Calculated properties

We ran r²SCAN-D4//PBE0-D3(BJ) on the gas-phase reaction Hf(NMe2)3(OSiMe3) → Hf(NMe2)3 + OSiMe3 (remark: not checked against measurements) and found that its bond dissociation enthalpy (BDE) at 298 K is 561.5 kJ mol⁻¹. When the gas-phase reaction GaCl3(AsH3) → GaCl3 + AsH3 is calculated with PBE0-D3(BJ) (remark: this method missed its lab check), the bond dissociation enthalpy (BDE) at 298 K is 56.3 kJ mol⁻¹ and the reaction entropy ΔS<sub>r</sub> (298 K, 1 bar) is 135 J/(mol K). We ran CCSD(T)//PBE0-D3(BJ) on the gas-phase reaction SnCpMe3 → SnMe3 + Cp (remark: not checked against measurements) and found that its bond dissociation enthalpy (BDE) at 298 K is 248.5 kJ mol⁻¹. When the gas-phase reaction LaEtCl2 → LaCl2 + Et is calculated with r²SCAN-D4//PBE0-D3(BJ) (remark: not checked against measurements), the bond dissociation enthalpy (BDE) at 298 K is 251.4 kJ mol⁻¹. When the gas-phase reaction Zr(NMe2)3(OH) → Zr(NMe2)3 + OH is calculated with ωB97M(2)//PBE0-D3(BJ) (remark: not checked against measurements), the bond dissociation enthalpy (BDE) at 298 K is 532.6 kJ mol⁻¹. When the gas-phase reaction NBr2 → NBr + Br is calculated with ωB97M(2)//PBE0-D3(BJ) (remark: not checked against measurements), the bond dissociation enthalpy (BDE) at 298 K is 152.0 kJ mol⁻¹. When the gas-phase reaction SiMeF3 → SiF3 + Me is calculated with ωB97M(2)//PBE0-D3(BJ), the bond dissociation enthalpy (BDE) at 298 K is 431.2 kJ mol⁻¹. We ran CCSD(T)//PBE0-D3(BJ) on the gas-phase reaction ZnMe(CH2Ph) → ZnMe + CH2Ph (remark: the same calculation in ωB97M-V missed its lab check) and found that its bond dissociation enthalpy (BDE) at 298 K is 269.8 kJ mol⁻¹. We ran ωB97M(2)//PBE0-D3(BJ) on the gas-phase reaction YCp2H → YCp2 + H (remark: not checked against measurements) and found that its bond dissociation enthalpy (BDE) at 298 K is 307.2 kJ mol⁻¹. When the gas-phase reaction AsH2(SMe) → AsH2 + SMe is calculated with PBE0-D3(BJ) (remark: not checked against measurements), the bond dissociation enthalpy (BDE) at 298 K is 240.2 kJ mol⁻¹ and the reaction entropy ΔS<sub>r</sub> (298 K, 1 bar) is 156 J/(mol K). We ran r²SCAN-D4//PBE0-D3(BJ) on the gas-phase reaction Hf(MeCp)Et3 → Hf(MeCp)Et2 + Et (remark: not checked against measurements) and found that its bond dissociation enthalpy (BDE) at 298 K is 276.5 kJ mol⁻¹. When the gas-phase reaction LiMe → Li + Me is calculated with CCSD(T)//PBE0-D3(BJ) (remark: not checked against measurements), the bond dissociation enthalpy (BDE) at 298 K is 199.8 kJ mol⁻¹. We ran PBE0-D3(BJ) on the gas-phase reaction B(tBu)Cl2 → BCl2 + tBu (remark: not checked against measurements) and found that its bond dissociation enthalpy (BDE) at 298 K is 380.9 kJ mol⁻¹ and its reaction entropy ΔS<sub>r</sub> (298 K, 1 bar) is 192 J/(mol K). We ran PBE0-D3(BJ) on the gas-phase reaction SbMeCl2 → SbCl2 + Me and found that its bond dissociation enthalpy (BDE) at 298 K is 243.3 kJ mol⁻¹ and its reaction entropy ΔS<sub>r</sub> (298 K, 1 bar) is 152 J/(mol K). We ran PBE0-D3(BJ) on the gas-phase reaction GeCl2(NH2Me) → GeCl2 + MeNH2 (remark: not checked against measurements) and found that its bond dissociation enthalpy (BDE) at 298 K is 106.2 kJ mol⁻¹ and its reaction entropy ΔS<sub>r</sub> (298 K, 1 bar) is 152 J/(mol K). When the gas-phase reaction Al(NH2)2(NMe2) → Al(NH2)2 + NMe2 is calculated with CCSD(T)//PBE0-D3(BJ) (remark: not checked against measurements), the bond dissociation enthalpy (BDE) at 298 K is 389.7 kJ mol⁻¹.